First-principles data

P4/mmm TiAl(110) on P4/nmm LaCuOSe(102) by r2SCAN+rVV10 (remark: this method failed a lab check: work of separation) => work of separation (WoS) 1.68 J/m2
D03 Fe₃Si(110) deposited on cubic CoCr₂O₄(110) by r2SCAN+rVV10 with HSE06 band edges (remark: this method failed a lab check: a barrier's change between two metals on one substrate) => electron Schottky barrier 1.92 eV, hole Schottky barrier 1.93 eV
Pt₂TlS₃ homobilayer by r2SCAN+rVV10 => reversible work of separation per unit interface area 0.478 J/m2, k_s 38.2 GPa/nm, vdW gap between facing atomic planes 1.40 Å
Hg₀.₃₁₂₅Zn₀.₆₈₇₅S₀.₃₁₂₅Se₀.₆₈₇₅/Ge heterostructure, strained to Ge (110) by HSE06 + SOC (remark: this method failed a lab check: barrier for electrons) => conduction band lineup (Ge measured from Hg₀.₃₁₂₅Zn₀.₆₈₇₅S₀.₃₁₂₅Se₀.₆₈₇₅) 0.337 eV